Formula & Space group & System & Theory & Remark & Result \\
\hline
SiHCl$_{3}$* on Si-terminated PtSi(011) (b < a < c) at a preadsorbed Cl coverage of 6.3 nm⁻² & - & surface cell area 1.58 nm² & optB88-vdW//rev-vdW-DF2 & the same calculation in rev-vdW-DF2 missed its lab check on clean surfaces & binding energy to the surface (negative if bound) -0.45 eV; change in adsorption energy relative to the clean surface (positive = weaker binding) 0.04 eV \\
Be-doped BAs (F-43m, 6.25% of B sites substituted, 2.3×10²¹ cm⁻³) & - & periodic neutral impurities, r2SCAN lattice of the undoped host, spin-orbit coupling neglected & r2SCAN & not checked against measurements & change in VBM energy due to doping, with the host atom cores as reference 0.221 eV; Bloch spectral weight of the VB edge 95 %; projection of the VBM state onto Be 3.8 %; shift of the conduction band minimum on doping, referenced to the host atomic cores 0.156 eV; unfolded spectral weight of the conduction band minimum 97 %; Be character at the bottom of the conduction band 1.7 % \\
isolated W adatom on Ta(110) with 25% Zr in the top layer & - & - & RPBE & the same calculation in r2SCAN+rVV10 missed its lab check on metal adatoms; the added element's arrangement is assumed & adatom binding energy relative to the free atom (negative = bound) -6.178 eV \\
Ru(CH$_{2}$CHCHCH$_{2}$)(CO)$_{2}$ + CH$_{4}$ → RuH(CH$_{2}$CHCHCH$_{2}$)(CH$_{3}$)(CO)$_{2}$ (gas phase, oxidative addition) & - & - & ωB97X-D3(BJ) & a species has a lower, rearranged form; the path may end in a higher isomer of the product & interatomic distance of the former C–H bond in the product 3.74 Å; Mayer bond index for the cleaved C-H bond in the product 0.02; length of the newly formed Ru–C bond in the product 2.21 Å; Mayer bond order of the new Ru-C bond in the product 0.83; length of the newly formed Ru–H bond in the product 1.62 Å; Mayer bond order of the new Ru-H bond in the product 0.73 \\
chlorine loss from adsorbed SiClF$_{2}$ (SiClF$_{2}$* → SiF$_{2}$* + Cl*) on the Mo/Si-terminated (110) slab of tetragonal MoSi$_{2}$ & - & - & RPBE//rev-vdW-DF2 & - & reaction barrier measured from the adsorbed reactant 0.06 eV \\
non-crystalline Ga-Zn oxide of metal composition Ga:Zn = 5:1 & - & O atom (neighbours Ga at 1.87 Å (which has 4 O), Ga at 1.95 Å (5 O), Ga at 1.98 Å (4 O); 2.55 Å from the defect) at an O vacancy holding one H (charge -1; as H on metal; the missing O was bonded to 3 Ga; nearest metals Ga at 1.6 Å, Ga at 1.7 Å, Ga at 2.2 Å, Ga at 3.2 Å and Ga at 3.3 Å) & LAK ΔSCF on r²SCAN geometries & not checked against measurements; a learned potential made the glass; metals trap two of the electrons; without the cell's charged background, about 0.2 eV higher per unit of positive charge & XPS chemical shift ΔE$_{b}$ of the O 1s level relative to its mean in the defect-free film -0.25 eV \\
CoI$_{2}$ on the Co/Si-terminated (110) surface of CoSi$_{2}$ & - & - & rev-vdW-DF2 & - & ΔZPE of adsorption 0.02 eV; net Bader charge of the adsorbate -0.45 e; ΔΦ$_{ads}$ at an area of 1.21 nm² per adsorbate -0.07 eV; highest harmonic wavenumber of the adsorbate 201 1/cm \\
Y at the coincidence interface of Cu(111) with Al-terminated α-Al2O3(0001) & - & one solute atom per 0.72 nm², matched at 13:4 surface cells, rotated by 13.9°, Al2O3 strained by -4.2% and -4.2% & r2SCAN & not checked against measurements; an idealized interface, with no sites tried inside the Al2O3; the cell's two interfaces act on each other across the thin layer; a lower, rearranged form isn't counted & min E$_{seg}$ vs. substitutional solute in bulk Cu (E$_{seg}$ < 0: segregation favored) -3.45 eV \\
the reaction CH3N(CH3)NH* → CH3N(CH2)NH* + H* on Pt(111) & - & - & rev-vdW-DF2 & the barrier may be too low, as DFT didn't follow the whole path & d(C–H) at the transition state for the bond being cleaved 1.99 Å; magnitude of the TS imaginary frequency with the slab atoms held fixed 72 1/cm; net atomic Bader charges summed over the adsorbate in the transition state 0.28 e; change in forward activation energy on including zero-point energy -0.16 eV \\
clean TiN(100) surface & - & ordered monolayer of the alkyne C8H6 (R-C≡CH → RCC* + ½ H2, R = phenyl) & r²SCAN+rVV10 on rev-vdW-DF2 geometries & not checked against measurements; a small difference, which magnifies errors & ΔE per added molecule (3.20 → 3.74 molecules/nm², ΔE < 0 favorable) -0.7 eV; ΔE per added molecule (3.74 → 4.48 molecules/nm², ΔE < 0 favorable) -0.9 eV \\
decomposition step of surface-bound cyclic CCH(O)CHCHCH to cyclic C(O)CCHCHCH plus adsorbed H on Cu(111) & - & - & r²SCAN+rVV10//rev-vdW-DF2 & not checked against measurements & reaction energy with each species adsorbed separately -0.45 eV \\
bare cubic TaN(100), distorted & - & surface N atom (bonded to 5 Ta, and to Si of the adsorbate; 0.6 Å below the adsorbate-free surface's top heavy atom) beside intact adsorbed SiH2(NHtBu)2, coverage 0.65 per nm² & r²SCAN+rVV10 & the thin slab distorts; the surface is metastable, as it has a lower form & N-Ta bond length (min) 2.25 Å; length of the longest nitrogen–tantalum bond 2.43 Å; N–Si(ads) bond length 1.73 Å \\
wurtzite AlN & P6$_{3}$mc & $\mathrm{V_{N}}$–$\mathrm{Zn_{Al}}$ pair, charge +1, spin 1/2, about Cs symmetry, nucleus: Al with 3 N at 1.82 to 1.83 Å, 3.53 Å from the atom with the most spin & PBEsol on HSE06 geometries & - & e²qQ/h of ²⁷Al 27.0 MHz; net unpaired spin inside the atomic Voronoi polyhedron 0.110 electrons \\
N occupying the oxygen site in amorphous 2:2:1 In-Ga-Zn oxide & - & site-averaged value & r2SCAN & a learned potential made the glass; not checked against measurements, and a related check on crystals missed; a single hole may be bound too weakly & effective U of the defect 0.37 eV \\
amorphous Ga$_{2}$O$_{3}$ & - & Ga atom (bonded to 4 O at 1.81 to 1.86 Å), sample 5, generated by quenching, no defect introduced & r2SCAN & such values missed their lab check; a learned potential made the glass & ⁷¹Ga C_Q 11.1 MHz; asymmetry parameter of the nuclear quadrupole interaction 0.68 \\
the reaction HI* → H* + I* on Si-terminated tetragonal WSi2(112) precovered with 14.5 F per nm² & - & 1.24 nm² cell & harmonic transition-state theory on optB88-vdW//rev-vdW-DF2 & the same calculation in rev-vdW-DF2 missed its lab check on clean surfaces' barriers; the layer has a lower arrangement that the search missed; the surface itself rearranges; counts from the reactant's rearranged layer; the top may be too high, as its layer is in a higher form than the reactant's; may include a further rebuilding of the surface & common logarithm of the reaction probability per surface collision from the gas phase at 300 °C, layer blocking not included -5.5 \\
gaseous Mn(SiH3)(CO)5 & - & name: pentacarbonyl(silyl)manganese & ωB97M-V//ωB97X-D3(BJ) & - & Mn 3d character of the orbital vacated on vertical ionization 74 %; O 2p character of the orbital vacated on vertical ionization 13 %; C 2p character of the orbital vacated on vertical ionization 9 %; r.m.s. radius of the orbital that loses an electron on vertical ionisation 1.5 Å \\
dimerized Si(100) (2×1) with a monolayer of Cl, one on each dimer atom & - & P atom (in C4H11O3P; bonded to 3 O and C) of reacted BuPO3H2 (bonded to the surface, from which Cl came loose), adsorption density 0.42 nm⁻² & r²SCAN on r²SCAN+rVV10 geometries & other products may be lower & ground-state QTAIM charge of P 3.48 e; Bader charge on P in the core-hole state, including the charge of the hole 2.73 e; adsorbate Bader electron gain in the core-hole state (overstates charge transfer) 0.20 \\
hexagonal BN & - & $\mathrm{C_{B}}$–$\mathrm{Al_{B}}$ pair, at the measured lattice, charge 0, spin 1/2, about C1 symmetry, nucleus: Al with 4 N at 1.75 to 2.09 Å, part of the defect, 2.72 Å from the atom with the most spin & PBEsol on HSE06 geometries & the isotropic part lacks core polarization & ²⁷Al isotropic hyperfine coupling constant 24.5 MHz; ²⁷Al dipolar hyperfine coupling b (A$_{∥}$ = a$_{iso}$ + 2b) 2.70 MHz \\
amorphous oxide with a metal composition of In:Ga:Zn = 1:2:1 & - & O atom (bonded to 2 In, 1 Ga and 1 Zn; 2.69 Å from the defect) at an O vacancy holding one H (charge -1; as H on metal; the missing O was bonded to 1 In, 1 Ga and 1 Zn; nearest metals In at 1.6 Å, Zn at 1.9 Å, Ga at 2.1 Å, Ga at 3.1 Å and Ga at 3.3 Å) & LAK on r²SCAN geometries & such values missed their lab check; a learned potential made the glass; it may ionize in a larger cell; metals trap two of the electrons, and in HSE06 such forms are almost never as stable as charge +1; includes a lasting rearrangement of the glass & ¹⁷O quadrupolar coupling constant C_Q 4.68 MHz \\
gaseous CdH & - & name: cadmium monohydride & binary-encounter-Bethe (BEB) theory on G0W0 levels//ωB97X-D3(BJ) & not checked against measurements & electron-impact TICS at 8 eV 0.110 Å²; electron-impact TICS at 10 eV 0.521 Å²; electron-impact TICS at 12 eV 1.02 Å²; electron-impact TICS at 15 eV 1.81 Å²; electron-impact TICS at 20 eV 2.86 Å²; electron-impact TICS at 30 eV 4.37 Å² \\
HF + Si(OH)$_{3}$(PH$_{2}$) reaction yielding SiF(OH)$_{3}$ + PH$_{3}$ in water & - & in pure water, 1 M undissociated molecules, continuum solvation only & r²SCAN-D4/SMD//B3LYP-D4 & checked against only a few measurements; the continuum hydrates HF too weakly & reaction free energy at 25 °C -130.3 kJ mol⁻¹ \\
tetragonal BaTiO$_{3}$(001) thin film (space group P4mm) with platinum (001) top and bottom electrodes shorted together & - & 17 cation planes thick, ending in BaO, fcc Pt strained to fit the film, abrupt single-domain model, with Pb in place of all the outermost cations at its top interface, at the bottom electrode & TASK on r²SCAN+rVV10 geometries & the same calculation in r2SCAN+rVV10 missed its lab check; includes any change in the interface's bonding & change in electron Schottky barrier height on polarization reversal (P away from minus toward the electrode) -0.54 eV \\
the reaction Al(CH3)3* → Al(CH3)2* + CH3* on Al-terminated RuAl(100) precovered with 2.5 (EtCp) per nm² & - & 1.61 nm² cell & harmonic transition-state theory on rev-vdW-DF2 & this method missed its lab check on clean surfaces' barriers; the layer rearranges into a higher form than its reference, and a lower one may exist; an adsorbed state may be short-lived; the barrier may be far too high, as the path may not begin at the reactant's lowest pose; the saddle has no imaginary mode on a rigid slab; the search may have missed a lower arrangement of the layer & log10(k$_{rev}$/s⁻¹) at 300 °C, per site at unit coverages 9.3 \\